Calculated properties

MACE-MPA-0 (machine-learned potential) gives MgLa2FeSe6 in R-3 a ΔE_f of -1.2 eV per atom.

HSE predicts that Zn2Ge3O8 in C2/m has a ΔE_f of -1.6 eV per atom.

N12 gives Ba2Ag in I4/mmm (remark: doubtful: it includes the strain energy of another functional's geometry) a ΔE_f of -0.1 eV per atom.

r²SCAN predicts that CaAg2TeSe4 in Imma has a ΔE_f of -0.6 eV per atom.

r²SCAN gives Ag2HgSiS4 in Pmn2_1 a ΔE_f of -0.4 eV per atom.

LDA gives CoNi3 in Imm2 (remark: doubtful: it includes the strain energy of another functional's geometry) a ΔE_f of 0.0 eV per atom.

optB88-vdW predicts that ordered PtGe0.5Sn0.5 in Pmmn has a ΔE_f of -0.4 eV per atom.

PET-OMAD-S (machine-learned potential) gives a sheet of Hf2TiTe6 in R-3 (1 layer) (remark: doubtful: it includes the strain energy of another functional's geometry) a ΔE_f of -0.7 eV per atom.

r2SCAN+rVV10 predicts that SnAt2 in P6_3mc has a ΔE_f of -0.6 eV per atom.

r2SCAN+SOC predicts that Y6GaAs2 in P-62m (remark: doubtful: it includes the strain energy of another functional's geometry) has a ΔE_f of -0.9 eV per atom.

OFR2 predicts that Ag2Cu5 in I4/mmm (remark: doubtful: it includes the strain energy of another functional's geometry) has a ΔE_f of 0.1 eV per atom.

HSE predicts that La2Rh3CuGa4 in P-4m2 has a ΔE_f of -0.8 eV per atom.

rev-vdW-DF2 gives Au2As2SeS in Pc a ΔE_f of -0.1 eV per atom.

MACE-MPA-0 (machine-learned potential) gives ZrNbMn2 in P4/mmm a ΔE_f of -0.1 eV per atom.

SCAN+rVV10 gives CaTi2InGa3 in Fmm2 a ΔE_f of -0.5 eV per atom.

MACE-MPA-0 (machine-learned potential) predicts that TiNi3 in P6_3/mmc has a ΔE_f of -0.5 eV per atom. Measurements on TiNi3 (hexagonal, P63/mmc) find a formation enthalpy of -33.5 kcal/mol (298 K).

PET-OMAD-S (machine-learned potential) predicts that KBaSb in P6_3/mmc has a ΔE_f of -0.8 eV per atom.

HSE predicts that Cs3RbTeSSe4 in Cm has a ΔE_f of -0.9 eV per atom.

PET-OMat-S (machine-learned potential) predicts that RuCoCu2 in P4/mmm has a ΔE_f of 0.3 eV per atom.

r²SCAN gives Ta4Rh5 in I4/mmm a ΔE_f of -0.5 eV per atom.

GGA-PBEsol gives PdGaAl in I4mm a ΔE_f of -0.5 eV per atom.

GGA-PBEsol predicts that Mg2Hg2TeSe3 in Pm has a ΔE_f of -0.6 eV per atom.

r²SCAN gives Cu4Zr2Te5S in Cm a ΔE_f of -0.7 eV per atom.

optPBE-vdW gives LaNi4Ge2 in I4/mcm (remark: doubtful: it includes the strain energy of another functional's geometry) a ΔE_f of -0.5 eV per atom.